Computed values

Au2Ti (I4/mmm) | r2SCAN (remark: elastically unstable) | elastic constant C11 167 GPa | elastic constant C12 189 GPa | elastic constant C13 121 GPa | elastic constant C33 273 GPa | elastic constant C44 76.3 GPa | elastic constant C66 117 GPa
Ga2PtPd3La2 (P3m1) | r2SCAN | elastic constant C11 164 GPa | elastic constant C12 89.7 GPa | elastic constant C13 67.2 GPa | elastic constant C33 114 GPa | elastic constant C44 26.8 GPa | elastic constant C14 0.0 GPa
In3Au2AgY3 (P-62m) | r2SCAN | elastic constant C11 144 GPa | elastic constant C12 49.4 GPa | elastic constant C13 79.0 GPa | elastic constant C33 93.0 GPa | elastic constant C44 61.9 GPa
C18H20N2O14S2 (P-1) | r2SCAN+rVV10 | elastic constant C45 2.1 GPa | elastic constant C46 1.5 GPa | elastic constant C56 1.8 GPa
La5Pd2O12 (C2/m) | r2SCAN | elastic constant C11 239 GPa | elastic constant C12 97.7 GPa | elastic constant C13 105 GPa | elastic constant C22 224 GPa | elastic constant C23 87.8 GPa | elastic constant C33 184 GPa
Rh3TiSc2 (Cmmm) | r2SCAN | elastic constant C11 232 GPa | elastic constant C12 109 GPa | elastic constant C13 127 GPa | elastic constant C22 222 GPa | elastic constant C23 137 GPa | elastic constant C33 232 GPa
Sc6SiS5 (C2/m) | r2SCAN | elastic constant C44 78.8 GPa | elastic constant C55 79.4 GPa | elastic constant C66 62.8 GPa | elastic constant C15 -22.8 GPa | elastic constant C25 22.7 GPa | elastic constant C35 0.7 GPa
Cr2NiIr2 (C2/m) | r2SCAN | elastic constant C11 370 GPa | elastic constant C12 172 GPa | elastic constant C13 120 GPa | elastic constant C22 322 GPa | elastic constant C23 153 GPa | elastic constant C33 386 GPa
YAGG (Al2Ga3Y3O12) | r2SCAN | elastic constant C11 306 GPa | elastic constant C12 117 GPa | elastic constant C44 106 GPa
Ag2Y3Si4 (C2/m) | r2SCAN | elastic constant C44 64.0 GPa | elastic constant C55 54.2 GPa | elastic constant C66 61.9 GPa | elastic constant C15 -19.8 GPa | elastic constant C25 -13.0 GPa | elastic constant C35 -23.4 GPa
Li3SbS3 (Pna21) | r2SCAN | elastic constant C11 38.9 GPa | elastic constant C12 14.4 GPa | elastic constant C13 16.1 GPa | elastic constant C22 74.4 GPa | elastic constant C23 19.0 GPa | elastic constant C33 55.5 GPa
Pr2(C2O4)(HPO3)2·4H2O (P-1) | r2SCAN | elastic constant C24 6.7 GPa | elastic constant C25 4.2 GPa | elastic constant C26 -12.4 GPa | elastic constant C34 4.7 GPa | elastic constant C35 11.7 GPa | elastic constant C36 -3.4 GPa